| Formula | Space group | Case | Functional | Result |
|---|---|---|---|---|
| Cr2SnF8 | P-1, triclinic | compare: mixture | GGA-PBEsol | volume V from the PBE functional revised for solids (PBEsol) 14.14 Å³ per atom; formation energy calculated with the PBEsol functional -2.504 eV per atom; maximum local magnetic moment (PBEsol) 2.29 μB |
| monoclinic cobalt monogermanide | - | - | r2SCAN meta-GGA | modulus of rigidity 96 GPa; modulus of elasticity in tension 241 GPa |
| La3Zn3As3N2 (032) | P21/m, monoclinic | - | r²SCAN+rVV10 | surface formation energy 0.80 J/m² |
| SrCu2SnSe4 (copper strontium tin selenide) | Ama2, orthorhombic | - | HSE06 hybrid DFT | calculated minimum vertical gap between the valence and conduction bands 1.46 eV; calculated E_gap with SO coupling 1.39 eV |
| Ti3C2Sb | P63/mmc, hexagonal | - | r2SCAN meta-GGA | modulus of rigidity 97 GPa; modulus of elasticity in tension 245 GPa |
| Hf15WO32 (11-2) | P1, triclinic | - | r2SCAN meta-GGA | surface formation energy 1.56 J/m² |
| RbAgTe | Pmma, orthorhombic | - | r2SCAN meta-GGA | E_form -0.72 eV per atom |
| K7Zn4InSe8 | Pm | - | r2SCAN meta-GGA | cell volume per atom 29.3 Å³ per atom |
| La2WO6 (111) | Ccce, orthorhombic | - | r2SCAN meta-GGA | surface formation energy 0.74 J/m² |
| HfSnO3 | Pnma, orthorhombic | - | r2SCAN meta-GGA | E_form -2.62 eV per atom |
| La2O2Se | P-3m1 | - | r2SCAN meta-GGA | ρ 6.20 g cm⁻³; ΔE vs. competing phases -116 meV per atom; cohesive energy (E_coh) 6.61 eV per atom |
| BeSiN2 (beryllium silicon nitride) | Pca21, orthorhombic | - | r2SCAN meta-GGA | vertical energy gap from the conduction band edge to the next band up 0.78 eV; minimum splitting between the top two valence bands near the VBM 0.00 eV; hole effective mass in the lightest direction 1.40 m₀; largest principal effective mass of holes 2.46 m₀; abs(E_v↑ − E_v↓) 0.00 eV; splitting between the top two valence bands at the VBM 0.02 eV |